Computed values

When wurtzite ZnS in P63mc is calculated with r²SCAN, the electronic dielectric constant is 5.38, the lowest zone-center optical phonon frequency is 72 cm-1, the highest Γ-point phonon frequency including LO–TO splitting is 343 cm-1 and the Pekar factor 1/ε∞ − 1/ε_0 is 0.0668. Experimentally, ZnS (phase not stated) has an electronic permittivity of 5.105.

When Cl1 S1 Se4 Th2 in Pmm2, orthorhombic is calculated with r2SCAN+rVV10, the volume is 27 Å3/atom.